Compound  System  Method  Remark  Electric quadrupole interaction constant C_Q(⁶⁷Zn) [MHz]
amorphous InGaZnO4 (cooled at 270 K/ps)  Zn atom (bonded to 4 O; 3.59 Å from the defect) at an O vacancy holding two H (charge +2; as one H on metal and a hydroxyl; the missing O was bonded to 2 In and 1 Ga; nearest metals Ga at 1.8 Å, In at 2.4 Å, Zn at 2.9 Å, In at 3.0 Å and In at 3.7 Å)  LAK on r²SCAN geometries  such values missed their lab check; a learned potential made the glass  24.1